Calculated properties

BaTiTe3 [P63/mmc] / DFT (PBE) / formation energy -1.06 eV/atom
hexagonal HfS₂ [P6₃mc, #186], 2D sheet, 2 layers / HSE06 hybrid DFT / theoretical band gap 1.95 eV; vs experiment: bulk HfS2 (P-3m1): band gap 1.96 eV
Ge2TeSe [Pm] / r2SCAN meta-GGA / energy of mixing from GeTe and GeSe in the R3m structure 16.15 meV/atom
Sn₃H, 2D sheet, with Cl for the outermost H / DFT (PBE) / work function 6.18 eV
cubic LiZn [Pm3̄m, #221] / DFT (PBEsol) / lattice constant a 3.040 Å / density 4.276 g/cm³ / mean distance to the nearest neighbour 2.632 Å / shortest distance between two atoms 2.632 Å
cubic AcH₂ [Fm3̄m, #225] / r2SCAN+rVV10 / theoretical band gap 0.00 eV
cubic NiS [Fm3̄m, #225] / DFT-LDA / density of states within about 0.2 eV of the Fermi level 0.656 states/eV per atom / mean Fermi velocity 6.961 10⁵ m/s
(0 1 0) orthorhombic AlTaO₄ surface [Pbcn, #60], 16.9 Å film / HSE06@PBE / electron affinity 3.08 eV
trigonal Si₆CN₇ [P3, #143], far pair / PET-OMat-S (machine-learned potential) / interaction energy of the pair (negative for attraction) -0.536 eV
tetragonal GePb₂ [I4̄m2, #119], neutral vacancy on the lead sublattice (VPb) (next to 4 Ge), 30-atom cell, Pb-rich / r2SCAN meta-GGA / formation energy 1.61 eV
orthorhombic MgCoO₂ [Pmn2₁, #31] / DFT (PBE) (remark: not the ground state) / net magnetic moment 0.75 μB/atom
WRuO4 [P-421m], neutral W vacancy, 24-atom cell / vdW-DF2 / density of states within about 0.4 eV of the Fermi level 0.343 states/eV per atom
rhombohedral Sb₂SSeTe [R3m, #160], 2D sheet, 2 layers / r2SCAN+D3(BJ) (remark: doubtful) / electron affinity 5.58 eV
(0 0 1) orthorhombic CaTiO₃ surface [Pnma, #62], 10.7 Å film / DFT (PBEsol) / ionization energy 6.19 eV
AgAlCl4 [P-1] / DFT-LDA / mean electron effective mass 0.37 m_e
cuprostibite (Cu₂Sb), neutral vacancy on the copper sublattice (VCu) (9-fold site), 24-atom cell / PBE+D3(BJ) / density of states within about 0.4 eV of the Fermi level 0.328 states/eV per atom